Task: estimate the PBEsol on rescaled r²SCAN geometries result for the bound vacancy–boron pair in Ta (space group P4_2/mnm) (energetically preferred Ta site, 10 Ta in the coordination shell of B) (remark: not checked against measurements).
Answer: binding energy of interstitial B to the vacancy (positive if they attract, without zero-point energy) 1.85 eV and binding energy of interstitial B to the vacancy (positive if they attract, with zero-point energy from r2SCAN) 1.91 eV

Q: What does RPBE on rescaled r²SCAN geometries give for B at a vacancy trap on the C sublattice of Ti2CN (space group I4_1/amd) (boron with 6 Ti in its first coordination shell) (remark: not checked against measurements; the lone vacancy reconstructs, with one N atom moved from its own site to a site of C)?
A: The binding energy of interstitial B to the vacancy (positive if they attract, without zero-point energy) is 3.17 eV and the binding energy of interstitial B to the vacancy (positive if they attract, with zero-point energy from r2SCAN) is 3.20 eV.

Q: What does r²SCAN+rVV10 on rescaled r²SCAN geometries give for B at a vacancy trap on the Zr sublattice of ZrC (space group Fm-3m) (B with 4 C in its coordination shell, host C pushed out of the lattice sites) (remark: not checked against measurements; the lone vacancy reconstructs, with host C displaced off the lattice sites)?
A: The binding energy of interstitial B to the vacancy (positive if they attract, without zero-point energy) is 4.22 eV and the binding energy of interstitial B to the vacancy (positive if they attract, with zero-point energy from r2SCAN) is 4.25 eV.

Q: What does PBEsol on rescaled r²SCAN geometries give for the bound vacancy–boron pair in Au (space group Fm-3m) (boron with 5 Au in its first coordination shell) (remark: not checked against measurements)?
A: The binding energy of interstitial B to the vacancy (positive if they attract, without zero-point energy) is 0.13 eV and the binding energy of interstitial B to the vacancy (positive if they attract, with zero-point energy from r2SCAN) is 0.12 eV.